Computed values

We ran WC on tetragonal barium titanium oxide (remark: doubtful: it includes the strain energy of another functional's geometry) and found that its total-energy difference E − E_Amm2 is 0.73 meV/atom.

We ran DFT-LDA on Pb2SSe [P4/mmm] (remark: doubtful: it includes the strain energy of another functional's geometry) and found that its total-energy difference E − E_Amm2 is -36.56 meV/atom.

When orthorhombic Ba2BiTaO6 [Amm2] (initial space group Cm) is calculated with MACE-MPA-0+D3(BJ) (machine-learned potential), the total-energy difference E − E_Amm2 is 0.00 meV/atom.